{"formula": "SbPO5", "sg": "C2/c", "xc": "DFT-PBE", "ΔH_f [eV/atom]": -1.71}
{"formula": "Al2PAs", "sg": "Pm", "xc": "DFT-r2SCAN", "ΔH_f [eV/atom]": -0.69}
{"formula": "CdI2-type titanium ditelluride", "case": "free-standing 2D crystal, 1 monolayer", "xc": "rev-vdW-DF2", "ΔH_f [eV/atom]": -0.62}
{"formula": "collapsed tetragonal Ca122", "xc": "DFT-PBEsol", "ΔH_f [eV/atom]": -0.60}
{"formula": "ordered In0.5Ga0.5S", "sg": "Pmn21", "xc": "DFT-PBEsol", "ΔH_f [eV/atom]": -0.57}
{"formula": "MgDy", "sg": "Pm-3m", "xc": "DFT-PBEsol", "ΔH_f [eV/atom]": 0.08}
{"formula": "HfTa2Nb2C5", "sg": "Imm2", "xc": "DFT-PBEsol", "remark": "doubtful: it includes the strain energy of another functional's geometry", "ΔH_f [eV/atom]": -0.74}
{"formula": "Ga3BP4", "sg": "P-43m", "xc": "DFT-PBEsol", "ΔH_f [eV/atom]": -0.28}
{"formula": "PdAu2", "sg": "I4/mmm", "xc": "DFT-r2SCAN", "ΔH_f [eV/atom]": -0.09}
{"formula": "FeCoPtNi", "sg": "P2/m", "xc": "DFT-PBEsol", "ΔH_f [eV/atom]": -0.06}
{"formula": "Cd6SeSTe4", "sg": "P3", "xc": "PET-OMat-S+D3(BJ) (machine-learned potential)", "ΔH_f [eV/atom]": -0.43}
{"formula": "2H-GaCuO2", "sg": "P63/mmc", "xc": "DFT-PBE", "ΔH_f [eV/atom]": -1.30}
{"formula": "cubic cesium lead bromide", "sg": "Pm-3m", "xc": "DFT-PBEsol", "ΔH_f [eV/atom]": -1.41}
{"formula": "Al4GeO8", "sg": "C2/m", "xc": "DFT-PBE", "ΔH_f [eV/atom]": -2.70}
{"formula": "alpha-magnesium chloride", "case": "free-standing 2D crystal, 1 monolayer", "xc": "DFT (LDA)", "ΔH_f [eV/atom]": -1.97}
{"formula": "lithium gallate", "sg": "P4/mmm", "xc": "RPBE+D3", "remark": "doubtful: it includes the strain energy of another functional's geometry", "ΔH_f [eV/atom]": -1.83}
{"formula": "BiSbSn2O7", "sg": "Imma", "xc": "SevenNet-0 (machine-learned potential)", "ΔH_f [eV/atom]": -1.47}
{"formula": "In4Ga2Al3Sb3As6", "sg": "Cm", "xc": "DFT-r2SCAN", "remark": "doubtful: it includes the strain energy of another functional's geometry", "ΔH_f [eV/atom]": -0.35}
{"formula": "ScInAlGaN4", "sg": "P2/m", "xc": "DFT (LDA)", "remark": "doubtful: it includes the strain energy of another functional's geometry", "ΔH_f [eV/atom]": -1.01}
{"formula": "ZrSnS2Se2", "sg": "P2/m", "case": "free-standing 2D crystal, 1 monolayer", "xc": "PBE+rVV10L", "remark": "doubtful: it includes the strain energy of another functional's geometry", "ΔH_f [eV/atom]": -0.83}
{"formula": "ordered Sb2Te0.25S2.75", "case": "free-standing 2D crystal", "xc": "PET-MAD-S 1.6 (machine-learned potential)", "ΔH_f [eV/atom]": -0.24}
{"formula": "WAsBr", "sg": "P63mc", "xc": "DFT (LDA)", "remark": "doubtful: it includes the strain energy of another functional's geometry", "ΔH_f [eV/atom]": -0.16}
{"formula": "Ag7AuZn8", "sg": "Pm-3m", "xc": "MACE-MPA-0 (machine-learned potential)", "ΔH_f [eV/atom]": -0.07}
{"formula": "Zn3InAl6", "sg": "P1", "xc": "DFT-PBEsol", "ΔH_f [eV/atom]": 0.07}